First-principles data

We ran HSE06+D3 on CuHg2AlTe4 (Pmn2_1) and found that its magnetization M is 0.00 μB/atom.
We ran r²SCAN on Y4BSe3 (R-3m) (remark: the magnetic order is undecided) and found that its magnetization M is 0.05 μB/atom.
We ran HSEsol on ordered InSb0.75As0.25 (I-42m) and found that its magnetization M is 0.00 μB/atom.
We ran r²SCAN on NdPdSn (Pnma) (remark: 4f moments left out) and found that its magnetization M is 0.00 μB/atom.
We ran r²SCAN+rVV10 on monazite-type bismuth phosphate (P2_1/c) and found that its magnetization M is 0.00 μB/atom.
When Ni2NbAl (Fm-3m) is calculated with r²SCAN, the magnetization M is 0.00 μB/atom.
When GaHf6N3 (P21/m) is calculated with r²SCAN, the magnetization M is 0.00 μB/atom.
When Cu3VSe2S2 (Cmm2) is calculated with HSE06, the magnetization M is 0.00 μB/atom.
We ran r²SCAN+D4 on antimony sulfide (R-3m) and found that its magnetization M is 0.00 μB/atom.
When Sr2Pt4P3 (I-4m2) is calculated with r²SCAN, the magnetization M is 0.00 μB/atom.
When Co16Si15Bi (Fm-3m) is calculated with r²SCAN, the magnetization M is 0.43 μB/atom.
We ran r²SCAN on CaFeO2 (P-42_1m) and found that its magnetization M is 0.00 μB/atom.
We ran r²SCAN on Y3RuGa3 (C2/m) and found that its magnetization M is 0.00 μB/atom.
When PbTe3 (P4/mmm) is calculated with r²SCAN, the magnetization M is 0.00 μB/atom.
When HoAuIn (P-62m) is calculated with GGA-PBEsol (remark: 4f moments left out), the magnetization M is 0.00 μB/atom.
We ran r²SCAN on GaHf23N12 (Pmm2) and found that its magnetization M is 0.00 μB/atom.